Computed values

Task: estimate the r2SCAN meta-GGA result for tetragonal lanthanum oxytelluride (La2O2Te) [I4/mmm, tetragonal].
Answer: G_VRH 35.48 GPa, Young's modulus E in the Hill approximation 91.55 GPa, elastic stiffness constant C11 157.6 GPa, elastic stiffness constant C12 40.26 GPa and elastic stiffness constant C13 40.68 GPa

Task: estimate the HSE06 hybrid DFT result for monoclinic TiZrN2O [C2/m, monoclinic].
Answer: cell volume per atom 12.1 Å³ per atom